HISS predicts that a vacant Si site near the interface of an amorphous SiO2 overlayer on amorphous InGaZnO4 (1.8 Å deep in a-SiO2, measured from interface 1) (remark: one site in one model; one charge is only metastable; the defect moves or rebonds away from this site; includes a wider rearrangement of the stack; an unsure charge correction; the same calculation in HSE06 missed its lab check) has a defect level (-2/-3) above E_V of a-InGaZnO4 of 3.98 eV.